Simulation summary

formula; system; method; remark; result
c-In2O3; C–Mo complex (CO–MoIn), charge +1, on the In site with 6 O at 2.13 to 2.23 Å, atom: Mo with 1 C at 1.78 Å and 5 O at 1.95 to 2.43 Å, part of the defect; PBEsol ΔSCF on r2SCAN geometries; "such values missed their lab check, which had only other elements; less sure, as charge may have moved towards the hole"; core-level Mo 3d binding-energy shift (relative to Mo on In's site at charge +3) -2.51 eV
amorphous Al2O3 film with Mo(110) top and bottom electrodes and 6.2 × 10¹⁴ cm⁻² of extra oxygen; "Mo atom (bonded to 3 O at 2.18 to 2.40 Å and 7 Mo at 2.63 to 3.29 Å; 3.1 Å from the defect's centre; in the electrode's outer plane) at La on Mo's site (0.6 Å outside the electrode's outer plane) in a stack"; r2SCAN ΔSCF; "atoms' shifts narrowly missed their lab check; one small model of the interface; the stack has a lower, rebuilt form"; core-level Mo 3d binding-energy shift (relative to the same atom without the defect) -0.17 eV
2H-MoS2; C–Cl complex (CS–ClS), 2H polytype, at the measured lattice, charge -1, atom: Mo with 1 C at 1.99 Å, 4 S at 2.40 to 2.42 Å and 1 Cl at 2.56 Å, 2.0 Å from the defect; PBEsol ΔSCF on r2SCAN geometries; such values missed their lab check, which had only other elements; core-level Mo 3d binding-energy shift (relative to the perfect crystal) -0.48 eV